Within vdW-DF-cx, CaPd2Sn [P63/mmc] is found to have an average DOS within approximately ±0.4 eV of the Fermi level of 0.507 states/eV per atom.
Within DFT-PBEsol, the (001) surface of tetragonal CsO2 [I4/mmm] (7.1 Å film) is found to have a workfunction of 3.93 eV.